First-principles data

## CuMgBO3 (space group P21/m)
r²SCAN+rVV10 with independent particles and HSE06's gap, at 589 nm results
birefringence at 589 nm, if that lies below the direct gap: 0.380
refractive index at 589 nm, if that lies below the direct gap: 2.10

## Li2ZnAl intermetallic (space group No. 216)
PBEsol results
phonon-limited resistivity at 300 K along the best direction: 5.98 μΩ cm
ratio of the highest to the lowest resistivity by direction: 1.00
phonon-limited resistivity at 77 K by Ziman's formula: 0.64 μΩ cm
rise of the phonon-limited resistivity with temperature at 300 K: 0.40 % per K
Drude lifetime of the electrons at 300 K: 16.1 fs
plasma energy in PBEsol: 7.12 eV

## Zr2BrCl (space group No. 160), temperature: 900, doping: 20
r2SCAN results
conductivity mass with 10²⁰ electrons per cm³ at 900 K: 1.53 mₑ
complexity factor with 10²⁰ electrons per cm³ at 900 K: 3.4
peak power factor with electrons at 900 K for 10 fs along the best axis: 49.1 μW/(cm K²)
conductivity mass with 10²⁰ holes per cm³ at 900 K: 0.92 mₑ
complexity factor with 10²⁰ holes per cm³ at 900 K: 0.6

## alpha-ThSi2-type LaSi2
linear response in PBEsol results
electron-phonon coupling λ: 0.55

## GaSiS (space group No. 164)
HSE06 results
formation energy: -0.48 eV/atom

## CdTl3Bi (space group I4mm)
r²SCAN+rVV10 results
density: 10.84 g/cm³
energy above competing phases: 53 meV/atom
cohesive energy: 2.16 eV/atom
states at Fermi level: 0.41 per eV per atom

## NOClF4 (space group No. 108)
r²SCAN+D4 results
magnetic moment: 0.00 μB/atom

## TbB3O6 (space group C2/c)
r²SCAN+rVV10 results
formation energy: -3.02 eV/atom